Compound  Functional  Result
AlF adsorbed on the Al-terminated (110) surface of γ-TiAl  rev-vdW-DF2  shortest bond from adsorbate Al to surface Ti 2.54 Å; shortest bond from adsorbate Al to surface Al 2.84 Å; Al-F bond length within the adsorbate 1.67 Å
AlHF2 adsorbed on Al-terminated Al3Ti(110)  rev-vdW-DF2  shortest bond from adsorbate Al to surface Ti 2.81 Å; shortest bond from adsorbate Al to surface Al 2.85 Å; shortest bond from adsorbate F to surface Al 1.89 Å; Al-F bond length within the adsorbate 1.86 Å; Al-H bond length within the adsorbate 1.59 Å